With r2SCAN, we obtain for tetragonal TaTi2Zr (space group P4/mmm) a L* (CIELAB colour) of 74, a CIE 1976 a* coordinate of 3, a b* (CIELAB color) of 1 and a chroma C* of 3.